DFT results

MgZnS2 (I-42d), (102) surface by r2SCAN => ionization potential 6.5 eV
Fe2GeO5 (Ima2), (100) surface by r2SCAN => ionization potential 6.6 eV
CaMg(PO4)F (C2/c), (100) surface by r2SCAN => ionization potential 7.1 eV
monoclinic Ti$_{2}$TcO$_{6}$ (001) (C2/m, No. 12) by r2SCAN => ionization potential 6.2 eV
MgZrN2 (I41/amd), (001) surface by r2SCAN => ionization potential 4.1 eV
cubic Au$_{3}$TaSe$_{4}$ (100) (P-43m, No. 215) by r²SCAN+rVV10 => ionization potential 4.7 eV
BaCdSnTe4 (Ama2), (110) surface by r²SCAN+rVV10 => ionization potential 5.6 eV
trigonal Mn$_{3}$SbAs (11-20) (P3m1, No. 156) by r²SCAN+rVV10 => ionization potential 4.6 eV
Mn7SiO16 (Cmmm), (661) surface by r²SCAN+U => ionization potential 6.8 eV
monoclinic Zr$_{2}$P$_{4}$O$_{11}$F$_{6}$ (001) (P2$_{1}$/m, No. 11) by r²SCAN+rVV10 => ionization potential 8.2 eV
Ba3LaMo3O12 (P-1), (001) surface by r²SCAN+U => ionization potential 2.8 eV
lithium mercury tin telluride (Li2HgSnTe4) (Pmn2_1, No. 31), (010) slab by r²SCAN+rVV10 => ionization potential 5.4 eV
hexagonal MgB$_{4}$O$_{7}$ (0001) (P6$_{1}$22, No. 178) by r2SCAN => ionization potential 8.1 eV
Ca2SnS4 (C2/m), (100) surface by r²SCAN+rVV10 => ionization potential 5.7 eV
orthorhombic K$_{2}$CuBi (100) (Cmcm, No. 63) by r2SCAN => ionization potential 1.9 eV
In3SnGeBiAs2 (R3m), (11-20) surface by r2SCAN => ionization potential 4.6 eV
monoclinic Ca$_{2}$Ru$_{3}$O$_{8}$ (111) (C2/m, No. 12) by r2SCAN => ionization potential 5.1 eV
Sc2Be3C3 (P63/mmc), (0001) surface by r²SCAN+rVV10 => ionization potential 3.4 eV
MgVSiO4 (Pnma), (100) surface by r2SCAN => ionization potential 2.2 eV
monoclinic ordered BeGa$_{0.5}$Al$_{2.5}$SiN$_{5}$ (101) (P2$_{1}$, No. 4) by r2SCAN => ionization potential 5.5 eV
MgGaNOF6 (Ima2), (110) surface by r2SCAN => ionization potential 8.6 eV
rhombohedral Sb$_{2}$Se$_{2}$S (0001) (R-3m, No. 166) by r²SCAN+rVV10 => ionization potential 5.4 eV
orthorhombic ClF$_{5}$ (110) (Cmc2$_{1}$, No. 36) by r2SCAN => ionization potential 9.4 eV
orthorhombic LaFeO$_{3}$ (010) (Pnma, No. 62) by r2SCAN => ionization potential 5.2 eV
tetragonal LiGaS$_{2}$ (110) (I-42d, No. 122) by r2SCAN => ionization potential 6.3 eV
beta-NaFeO2-type LiGaSe$_{2}$ (010) by r2SCAN => ionization potential 6.3 eV
triclinic Zr$_{3}$B$_{2}$P$_{8}$O$_{24}$F$_{10}$ (100) (P-1, No. 2) by r²SCAN+rVV10 => ionization potential 8.6 eV
monoclinic Gd$_{5}$Ru$_{2}$O$_{12}$ (11-2) (C2/m, No. 12) by r2SCAN => ionization potential 5.1 eV
K4PbO4 (P-1), (101) surface by r2SCAN => ionization potential 3.6 eV
ZnSb2O6 (P42/mnm), (110) surface by r2SCAN => ionization potential 7.6 eV
PdTiO4 (Pmn21), (010) surface by r2SCAN => ionization potential 7.5 eV
orthorhombic LiBe$_{4}$P$_{3}$ (010) (Cmcm, No. 63) by r2SCAN => ionization potential 4.4 eV